Calculated properties

Compound, Symmetry, System, Theory, Remark, Result
"thermal ALD of TiSi2 on Si-terminated C54-TiSi2(111) from TiBr4, then SiH2Cl2", -, "doses: 10 Pa for 2 s then 100 Pa for 10 s, with 5 s purges", a mean-field microkinetic model on RPBE//rev-vdW-DF2 (worse than guessing on published processes), "this model missed its lab check; saturation is unsure, as dense layers rebuild the surface; no growth of TiSi2; that may be false, as this functional puts deposition too far uphill", net per-cycle Si growth at 100 °C 0.00 atoms/nm²; net per-cycle Ti growth at 100 °C 0.00 atoms/nm²; net per-cycle Si growth at 300 °C 0.00 atoms/nm²; net per-cycle Ti growth at 300 °C 0.00 atoms/nm²; net per-cycle Si growth at 400 °C 0.00 atoms/nm²; net per-cycle Ti growth at 400 °C 0.00 atoms/nm²
Si–O bond cleavage in Si(NH2)2(OH)-OSiH3 (silicon oxynitride cluster model) via acid hydrolysis with H3O⁺ in water, -, "3 further explicit waters, etchant at 1 mol/L, associative path", LC-ωPBE-D3(BJ)/SMD//B3LYP-D4, this method missed its lab check, "reactant-complex free energy at 25 °C, referenced to the free reactants -14.1 kJ mol⁻¹; Gibbs free energy of the first transition state (Si-O bond formation) relative to the separated reactants at 25 °C 6.3 kJ mol⁻¹; Gibbs free energy of the first intermediate (adduct) relative to the separated reactants at 25 °C -14.2 kJ mol⁻¹; Gibbs energy ΔG of the 2nd intermediate (addition complex) relative to the infinitely separated reactants at 25 °C -1.8 kJ mol⁻¹; relative free energy of TS3 (2 H transfers, 25 °C, isolated reactants = 0) -3.0 kJ mol⁻¹; G_rel of the 3rd intermediate (adduct, T = 25 °C, zero at isolated reactants) -71.9 kJ mol⁻¹"
RuSi, Pm-3m, "oxygen hopping between interstitial positions, under 1 bar each of H2O and H2, as if the solution stayed dilute and no compound formed", RPBE + harmonic transition-state theory on rescaled r2SCAN geometries and vibrations, not checked against measurements; reaching this path from the most stable site may cost more, "log10 P (permeability in atoms/m/s, T = 100 °C) -42.4; log10 P (permeability in atoms/m/s, T = 400 °C) -14.3; log10 P (permeability in atoms/m/s, T = 800 °C) -1.2"
"slab model of the tetragonal HfO2 (100) surface (P42/nmc, free-standing, 8 cation layers)", -, "indexed on a 3.6 × 3.6 × 5.2 Å cell, with 1 × (O replaced by 2 F) on each face per 37 Å² cell", r2SCAN+rVV10, not checked against measurements; it may have no barrier to the lower form; only metastable, mean QTAIM charge of the cations in cation plane 7 from the surface with the higher vacuum level 2.68 e; mean QTAIM charge of the cations in cation plane 8 from the surface with the higher vacuum level 2.65 e